DFT results

Q: What does r²SCAN+U+rVV10 give for β-BiFeO₃?
A: The smallest principal effective mass of holes is 1.21 m_e, the effective hole mass mh* along the direction of largest mass is 4.25 m_e, the magnitude of the exchange splitting of the valence band edge is 0.00 eV and the VB1–VB2 splitting at the VBM is 0.17 eV.

Q: What does r²SCAN+rVV10 give for GeSSe in P2₁/c?
A: The smallest principal effective mass of holes is 1.41 m_e, the effective hole mass mh* along the direction of largest mass is 5.77 m_e, the magnitude of the exchange splitting of the valence band edge is 0.00 eV and the VB1–VB2 splitting at the VBM is 0.24 eV.

Q: What does r²SCAN+rVV10 give for CuKNd₂S₄ in Cmcm?
A: The smallest principal effective mass of holes is 0.57 m_e, the effective hole mass mh* along the direction of largest mass is 5.55 m_e, the magnitude of the exchange splitting of the valence band edge is 0.00 eV and the VB1–VB2 splitting at the VBM is 0.09 eV.

Task: estimate the r²SCAN+rVV10 result for AlGeLiSe₄ in I4̄.
Answer: smallest principal effective mass of holes 1.19 m_e, effective hole mass mh* along the direction of largest mass 1.51 m_e, magnitude of the exchange splitting of the valence band edge 0.00 eV and VB1–VB2 splitting at the VBM 0.31 eV

Q: What does r2SCAN meta-GGA give for Mg₂O₃Zn in Immm?
A: The smallest principal effective mass of holes is 0.88 m_e, the effective hole mass mh* along the direction of largest mass is 8.91 m_e, the magnitude of the exchange splitting of the valence band edge is 0.00 eV and the VB1–VB2 splitting at the VBM is 0.67 eV.

Q: What does r²SCAN+rVV10 give for S₄SiSr₂ in P2₁/m?
A: The smallest principal effective mass of holes is 0.46 m_e, the effective hole mass mh* along the direction of largest mass is 17.23 m_e, the magnitude of the exchange splitting of the valence band edge is 0.00 eV and the VB1–VB2 splitting at the VBM is 0.18 eV.

Task: estimate the r²SCAN+rVV10 result for Ta3O6N in Cm.
Answer: smallest principal effective mass of holes 10.02 m_e and VB1–VB2 splitting at the VBM 0.21 eV

Task: estimate the r²SCAN+rVV10 result for InS₃Sc in Cmc2₁.
Answer: smallest principal effective mass of holes 0.35 m_e, effective hole mass mh* along the direction of largest mass 1.54 m_e, magnitude of the exchange splitting of the valence band edge 0.00 eV and VB1–VB2 splitting at the VBM 0.34 eV

Q: What does r²SCAN+rVV10 give for wurtzite MgS in P63mc?
A: The smallest principal effective mass of holes is 0.57 m_e, the effective hole mass mh* along the direction of largest mass is 3.27 m_e, the magnitude of the exchange splitting of the valence band edge is 0.00 eV and the VB1–VB2 splitting at the VBM is 0.12 eV.

Task: estimate the r²SCAN+rVV10 result for NaS₃Tl in Cm.
Answer: smallest principal effective mass of holes 1.33 m_e, effective hole mass mh* along the direction of largest mass 5.71 m_e, magnitude of the exchange splitting of the valence band edge 0.00 eV and VB1–VB2 splitting at the VBM 1.06 eV

Task: estimate the r²SCAN+rVV10 result for S₄TeTl₂ in C2/m.
Answer: smallest principal effective mass of holes 0.19 m_e, effective hole mass mh* along the direction of largest mass 1.86 m_e, magnitude of the exchange splitting of the valence band edge 0.00 eV and VB1–VB2 splitting at the VBM 1.02 eV

Task: estimate the r²SCAN+rVV10 result for ordered Mg₀.₅Hg₀.₅Se in P4̄m2.
Answer: smallest principal effective mass of holes 0.77 m_e, effective hole mass mh* along the direction of largest mass 1.07 m_e, magnitude of the exchange splitting of the valence band edge 0.00 eV and VB1–VB2 splitting at the VBM 0.00 eV

Task: estimate the r²SCAN+rVV10 result for rock-salt MgO.
Answer: smallest principal effective mass of holes 2.22 m_e, effective hole mass mh* along the direction of largest mass 2.22 m_e, magnitude of the exchange splitting of the valence band edge 0.00 eV and VB1–VB2 splitting at the VBM 0.00 eV

Q: What does r²SCAN+rVV10 give for SiTeS in P21/c?
A: The smallest principal effective mass of holes is 1.53 m_e, the effective hole mass mh* along the direction of largest mass is 2.62 m_e, the magnitude of the exchange splitting of the valence band edge is 0.00 eV and the VB1–VB2 splitting at the VBM is 0.19 eV.

Task: estimate the r²SCAN+rVV10 result for spinel CdLu₂Se₄.
Answer: smallest principal effective mass of holes 0.78 m_e, effective hole mass mh* along the direction of largest mass 0.78 m_e, magnitude of the exchange splitting of the valence band edge 0.00 eV and VB1–VB2 splitting at the VBM 0.00 eV

Q: What does r²SCAN+rVV10 give for Cd3ZnS4 in P-43m?
A: The smallest principal effective mass of holes is 0.92 m_e, the effective hole mass mh* along the direction of largest mass is 0.92 m_e, the magnitude of the exchange splitting of the valence band edge is 0.00 eV and the VB1–VB2 splitting at the VBM is 0.00 eV.